First-principles data

rev-vdW-DF2 run on reaction Ru(Me-amd)2(CO)2* + H* → Ru(Me-amd)(CO)2* + HMe-amd* on Ru(0001) precovered with 5.0 H per nm², 1.59 nm² cell, HMe-amd: N,N'-dimethylacetamidine, Me-amd: N,N'-dimethylacetamidinate (remark: the saddle has no imaginary mode on a rigid slab; the search may have missed a lower arrangement of the layer; the barrier may be too low, as DFT didn't follow the whole path; DFT didn't follow the whole path) finished: r(Ru···N) of the scissile bond in the transition structure = 2.12 angstrom, N-H bond length in the transition state (forming bond) = 2.22 angstrom, net Bader charge of the adsorbate at the transition state = -1.15 e, zero-point energy correction to the forward activation energy = 0.00 eV